MS0 gives GaNaAs (C2/m, #12) a calculated band gap of 0.32 eV.
hybrid DFT (HSE06) gives Y3SeS2 (P-3m1, #164) a calculated band gap of 0.00 eV.
hybrid DFT (HSE06) predicts that LaSrAsS (R3m, #160) (+3.6% shear, axes [11-20] and [0001]) has a calculated band gap of 1.29 eV.
hybrid DFT (HSE06) gives LaAuSb (P3m1) a calculated band gap of 0.00 eV.